Calculated properties

| Formula | Symmetry | Functional | Remark | Alloy formation enthalpy from the Pm parent compounds In5AlSb6 and Ga5AlSb6 [meV per atom] |
|---|---|---|---|---|
| In3Ga2AlSb6 | Pm | MS2 | doubtful: it includes the strain energy of another functional's geometry | 8.368 |
| monoclinic InGa4AlSb6 | Pm | LDA | - | 8.300 |
| monoclinic In2Ga3AlSb6 | Pm | LDA | - | 11.79 |